Simulation summary

clean (110) surface of tungsten, reaction C6H13S* + H2O → HexSH + OH* at a full inhibitor layer of hexanethiol (bound by HexSH → C6H13S* + ½ H2; 6.1 per nm²), lateral cell area 1.48 nm², under 10 Pa of gas by transition-state theory on optB88-vdW//r²SCAN+rVV10 (remark: r2SCAN+rVV10 missed its lab check on layers' densities and losses; a higher saddle may lie on the way; an unconfirmed saddle; includes a rearrangement of the surface; the reference surface relaxed to a lower form; the saddle may be that of another motion; with estimated vibrations) → Arrhenius activation energy of the reaction from the adsorbed state (250 °C) 0.89 eV, log10 of the rate constant of the reaction from the adsorbed state in s⁻¹ (250 °C) 6.4